compound & symmetry & case & theory & mean IS (vs. CaSnO$_{3}$ or SnO$_{2}$) [mm/s] \\
\hline
Y$_{6}$SnSi$_{2}$ & Immm & 119Sn Mössbauer effect & r2SCAN & 1.75 \\